According to GGA-PBEsol, AlInSb2 (space group Cm) (+0.75% biaxial strain in the (010) plane) has a computed lowest direct bandgap of 0.356 eV.